Computed values

With HSE06, we obtain for SrSb2O4 [C2/m] a calculated least direct gap of 4.25 eV, a calculated band gap with spin-orbit coupling of 3.94 eV and a calculated least direct gap with spin-orbit coupling of 4.24 eV.

With r2SCAN, we obtain for monoclinic Pt5Pd2Ni2 [No. 12] a resistivity times mean free path along worst axis of 12.5 ×10⁻¹⁶ Ω m² and a spin polarisation of current of 7 %.

With HSE06, we obtain for trigonal PuAcCaO6 [No. 163] a calculated least direct gap of 3.23 eV.

Calculations on Rb2NaInO3 [Cmme] with r2SCAN yield a distance to the next valence band of 0.03 eV.